rutile titanium(IV) oxide (space group P4₂/mnm), shear strain of +1.5% between the [100] and [001] directions by DFT (PBEsol) (remark: doubtful) => conduction-band effective mass 0.82 m_0; vs lab value: unstrained TiO2 (anatase, I41/amd): electron mass 1 m_e (approximate)
trigonal Ge4 Si3 Zr1 (space group P3m1) by rSCAN (remark: doubtful: the gap is so narrow that the bands may be inverted) => conduction-band effective mass 1.02 m_0
orthorhombic Ge1 Se2 Sn1 (space group Pmn2₁), -0.8% (010) biaxial strain by SCAN => conduction-band effective mass 0.22 m_0
monoclinic rubidium hydroxide (space group P2₁/m) by r2SCAN meta-GGA => conduction-band effective mass 0.44 m_0
orthorhombic In2 N3 Y1 (space group Immm) by mBJ => conduction-band effective mass 0.16 m_0
orthorhombic Li1 Na2 S3 (space group Amm2), +1% (001) biaxial strain by RPBE => conduction-band effective mass 0.36 m_0
monoclinic Ge3 N8 Si1 Sn2 (space group Pm) by PBEsol+D3(BJ) => conduction-band effective mass 0.24 m_0
PbBr2 (space group P42/mnm), -0.5% biaxial strain in the (001) plane by DFT (PBE) (remark: doubtful) => conduction-band effective mass 0.48 m_0
alpha-tungstic oxide (space group P4/nmm), -1.5% (100) biaxial strain by DFT (PBEsol) (remark: doubtful) => conduction-band effective mass 0.23 m_0; vs lab value: unstrained WO3 (P21/c): electron mass 0.9 m_e (298 K, approximate value)
Hf2GeSiO8 (space group I-4) by r2SCAN meta-GGA => conduction-band effective mass 1.36 m_0
monoclinic Al1 N2 Sc1 (space group Cm), [001] axis strained uniaxially by -3% by DFT (PBE) => conduction-band effective mass 0.90 m_0
cubic rubidium chloride (space group Fm3̄m), fixed KCl cell by DFT-LDA => conduction-band effective mass 0.36 m_0; vs lab value: unstrained RbCl (Fm-3m): electron mass 1 m_e (polaron mass, low magnetic field, approximate, cyclotron resonance)